{"formula": "ordered In₀.₅Ga₀.₅As", "sg": "R3̄m, #166", "xc": "DFT (PBE)", "near-Fermi-level density of states (DOS, window half-width ≈ 0.2 eV) [states/eV per atom]": 0.574, "average band velocity magnitude at EF [10⁵ m/s]": 7.686}
{"formula": "LuYOsMg", "sg": "F-43m", "xc": "DFT (r2SCAN)", "near-Fermi-level density of states (DOS, window half-width ≈ 0.2 eV) [states/eV per atom]": 0.576, "average band velocity magnitude at EF [10⁵ m/s]": 4.652}
{"formula": "RuIr", "sg": "R-3m", "case": "+3.6% shear strain between [0001] and [1-100]", "xc": "DFT (PBEsol)", "near-Fermi-level density of states (DOS, window half-width ≈ 0.2 eV) [states/eV per atom]": 0.899, "average band velocity magnitude at EF [10⁵ m/s]": 6.991, "elastic strain energy [meV/atom]": 12.59, "σ_shear [GPa]": 8.051}
{"formula": "GeSn₂", "sg": "P3̄m1, #164", "xc": "PW91", "near-Fermi-level density of states (DOS, window half-width ≈ 0.2 eV) [states/eV per atom]": 0.100}